With r2SCAN, we obtain for V3Ga2(100) (space group P4/mbm) (9.8 Å thick) a density of states within about 0.2 eV of the Fermi level of 0.821 states/eV per atom.
Calculations on Ti2TaGe6(001) (space group C222) (6.7 Å thick) with HSE06 yield a calculated band gap of 0.00 eV.
With r2SCAN, we obtain for a neutral Si vacancy (next to 4 Ga, 1 Si and 5 W) in W2GaSi3 (space group P4mm) (24-atom cell) a mean outward shift of the defect site's first shell of neighbours of -0.009 Å and a largest shift of a host atom of 0.114 Å.
With PBEsol, we obtain for a neutral Y-on-Hf antisite defect in YHfGe (space group P4/nmm) (24-atom host supercell) a density of states within about 0.4 eV of the Fermi level of 0.817 states/eV per atom.